First-principles data

r2SCAN meta-GGA run on TaAl3 (tantalum trialuminide) in I4/mmm, tetragonal, D0_22, constant P = 8 GPa, tension ∥ [001], other stress components relaxed, stress and strain relative to the hydrostatically compressed cell finished: ΔH at tensile strain ε = 1% = 1.5 meV per atom, ΔH at tensile strain ε = 2.5% = 9.1 meV per atom, ΔH at tensile strain ε = 5% = 35.2 meV per atom, ΔH at tensile strain ε = 7.5% = 76.5 meV per atom, ΔH at tensile strain ε = 10% = 131.0 meV per atom, ΔH at tensile strain ε = 12.5% = 196.6 meV per atom